Within PBEsol, the band of the Si-O stretch of OH bonded to Si (mixed with the motion of the slab's own bonds; the lower in wavenumber of 2 such; 4 modes per cell) at the reacting site before the step O-H* + SiMe3(OEt) → O-SiMe2(OEt)* + CH4 on amorphous SiO2 surface carrying 4.1 × 10¹⁴ OH/cm² (A_cell = 1.5 nm²) (remark: not checked against measurements; one small patch, and a learned potential made the glass) is found to have an IR intensity per cell from the dynamic dipole normal to the surface of 230 km/mol.